| Crystal | System | Theory | Remark | Minimum bond distance r_min(Si–C) [angstrom] | Longest Si–C bond [angstrom] | r(Si_ads–O_surf) [angstrom] | Perpendicular height above the outermost heavy atom of the adsorbate-free substrate [angstrom] |
|---|---|---|---|---|---|---|---|
| fluorinated bixbyite Y2O3(111), with 3.1 bridging F per nm² | Si atom (in C3H9Si; bonded to 3 C, and to O of the surface) of reacted SiMe3Cl (split into C3H9Si (on O) and Cl (on Y)), coverage 0.52 per nm² | r2SCAN+rVV10 | other products may be lower | 1.85 | 1.87 | 1.67 | 1.5 |